GFN1-xTB (tight binding) gives TaMo3S7Se in P3m1 a D(E) averaged from about 0.4 eV below to about 0.4 eV above E_F of 0.206 states/eV per atom.